Computed values

DFT-PBEsol gives PbSc2GeO6 (R3) (remark: without LO-TO splitting) a highest zone-center phonon of 674 cm⁻¹.

DFT-r2SCAN gives orthorhombic ScYO$_3$ (Imma, No. 74) (at 5 GPa) (remark: without LO-TO splitting) a highest zone-center phonon of 734 cm⁻¹.

MACE-MPA-0 (machine-learned potential) gives L10 NiFe (P4/mmm) (+1.5% uniaxial strain along [100]) (remark: without LO-TO splitting) a highest zone-center phonon of 247 cm⁻¹.

DFT-HSE06 predicts that tetragonal GaCo$_2$Y$_3$ (P4/mmm, No. 123) (-2.25% biaxial strain in the (001) plane) (remark: without LO-TO splitting) has a highest zone-center phonon of 188 cm⁻¹.

DFT-HSE06 gives hexagonal IrLaGe (P$\bar{6}$m2, No. 187) (remark: without LO-TO splitting) a highest zone-center phonon of 227 cm⁻¹.

PET-OMat-S (machine-learned potential) gives rhombohedral Ga$_3$In$_2$NAs$_4$ (R3m, No. 160) (+3% biaxial strain in the (0001) plane) (remark: without LO-TO splitting) a highest zone-center phonon of 543 cm⁻¹.

MEAM (force field) predicts that tetragonal Pt$_4$Cu (I4/m, No. 87) (+0.8% biaxial strain in the (001) plane) (remark: without LO-TO splitting) has a highest zone-center phonon of 170 cm⁻¹.

HSEsol predicts that tetragonal Ni$_2$TiSi$_2$ (I4/mmm, No. 139) (remark: without LO-TO splitting) has a highest zone-center phonon of 571 cm⁻¹.